Computed values

1. wurtzite GaN, tin–oxygen defect pair (Sn$_{Ga}$–O$_{N}$), charge 0, atom: Sn with 3 N at 2.14 Å and 1 O at 2.70 Å, part of the defect: r²SCAN ΔSCF (remark: such values missed their lab check, which had only other elements) Sn 3d core-level binding energy shift relative to substitutional Sn on the Ga site in charge state +1 -1.72 eV, Sn 3d initial-state CLS vs. Sn_Ga (q = +1) -1.46 eV, final-state screening term in ΔE$_B$(Sn 3d) relative to Sn_Ga(q = +1) -0.26 eV
2. clean W(110) vs. a-Si$_3$N$_4$ bearing 4.3 NH$_2$/nm² and 4.3 NH/nm², initial uptake of bis(ethylbenzene)molybdenum after the inhibitor bis(dimethylamino)dimethylsilane (100 Pa; a layer with a one-molecule gap in each cell wherever it stays), at 10 Pa precursor: transition-state theory on r²SCAN+rVV10 (no better than guessing on published processes) (remark: this method missed its lab check on sticking probabilities; first steps on ideal surfaces, not a film's selectivity; one patch of a glass that a learned potential made; the slab has a lower form; this approach missed its lab check on selectivity; uptake on Si3N4 is rough; uptake on W(110) may be too high) log10 of the W(110)/Si$_3$N$_4$ uptake rate ratio at 150 °C 18.2, log10 of the W(110)/Si$_3$N$_4$ uptake rate ratio at 250 °C 16.1, log10 of the W(110)/Si$_3$N$_4$ uptake rate ratio at 350 °C 14.6
3. beta-Si$_3$N$_4$ (space group P6$_3$/m), substitutional antimony on the nitrogen site (Sb$_{N}$), 3-fold Si-coordinated N site, mean distance 1.74 Å, total magnetic moment 0 μB for q = +4 and 1 μB for q = +3: HSE06 (remark: it has rearranged away from the named sites; an unsure charge correction) mass-weighted displacement ΔQ between charge states +4 and +3 2.77 amu^½ Å, maximum displacement of any atom between the q = +4 and q = +3 geometries 0.22 Å
4. ruthenium (0001) surface with an ordered (2×2) oxygen adlayer in hcp hollows at 1/4 monolayer coverage, inhibitor layer of aniline (bound by aniline → C6H6N* + ½ H2), in-plane cell area 1.76 nm², areal density of 0.6 molecules/nm²: r²SCAN+rVV10 mean d(N-Ru) of the bonds to the surface 2.13 Å, mean d(C-Ru) of the bonds to the surface 2.48 Å, mean net Bader charge of the largest adsorbed fragment per molecule -0.23 e, shift in the slab cell's dipole moment on inhibitor coverage, relative to the uninhibited surface (positive end towards vacuum counted as positive) 0.61 e Å
5. SrZrO$_3$ perovskite, +2% biaxial strain in the (001) film plane, Pnma symmetry, pseudocubic axes a ≤ b, one domain, cell shape and volume fixed, 0 K: r²SCAN+rVV10 with PBEsol's Born charges and ε∞ (remark: not checked against measurements) minimum principal static relative permittivity 31.9, middle principal value of the diagonalised static permittivity tensor 42.2, static dielectric constant ε$_s$ (largest principal component) 56.4
6. F–Tl pair (neutral atoms, isolated), lowest electronic state found, relative to the separated-atom limit: scalar-relativistic MP2 (remark: not checked against measurements) E$_{int}$ at R = 0.25 Å 7063.1 eV, E$_{int}$ at R = 0.3 Å 4545.0 eV, E$_{int}$ at R = 0.35 Å 3062.8 eV, E$_{int}$ at R = 0.4 Å 2148.0 eV, E$_{int}$ at R = 0.45 Å 1547.6 eV, E$_{int}$ at R = 0.5 Å 1133.3 eV
7. Lu/Nb co-substituted Pca2₁ ZrO$_2$ (Lu on 6.25% of cation sites, Nb on 6.25% of cation sites), cell relaxed to zero stress, single Zr$_{28}$Lu$_2$Nb$_2$O$_{64}$ SQS, all units switched together through Pbcm, oxygen penetrating the cation planes: r2SCAN (remark: the same calculation in r2SCAN+rVV10 missed its lab check; real films switch at far lower fields) homogeneous-switching coercive field from the path's steepest slope, forward 14.6 MV/cm, backward intrinsic coercive field (maximum-slope estimate from the switching path) 14.5 MV/cm
8. bcc Ta, manganese–vacancy pair moving on the tantalum sublattice, path: the lowest for long-range travel: RPBE E$_m$ 1.35 eV
9. hexagonal TaB$_2$ (space group P6/mmm), interstitial cobalt (Co$_{i}$) diffusion: HSE06 on r²SCAN geometries (remark: not checked against measurements; a hybrid on so coarse a k-mesh is unreliable in a metal) migration barrier within the (001) plane 3.12 eV
10. gas-phase dissociative ionization e⁻ + EtNH2 → NH2CH2CH2⁺ (rearranged) + H + 2 e⁻, parent molecule: ethylamine: CCSD(T)//ωB97X-D3(BJ) 0 K thermochemical threshold energy 9.57 eV
11. the reaction CH3CCHCCH2* → CH3CCHCCH* + H* on Si-terminated NiSi2(111): r²SCAN+rVV10//rev-vdW-DF2 (remark: the same calculation in rev-vdW-DF2 missed its lab check) activation energy from the adsorbed reactant 1.46 eV
12. cubic CaNiH$_3$ (space group Pm$\bar{3}$m), r2SCAN-relaxed structure: PBEsol ρλ at constant λ 13.3 ×10⁻¹⁶ Ω m²